First-principles data

Q: What does r²SCAN give for Ca10(PO4)6S (P-3)?
A: The CBM effective mass is 0.96 m_e.

Task: estimate the r²SCAN+U result for Ca2Co3O8 (P-1).
Answer: CBM effective mass 28.00 m_e

Q: What does r²SCAN+rVV10 give for BaMgS2 (Cmcm)?
A: The CBM effective mass is 0.49 m_e.

Q: What does r²SCAN give for BaYBS4 (P2_1/m)?
A: The CBM effective mass is 0.82 m_e.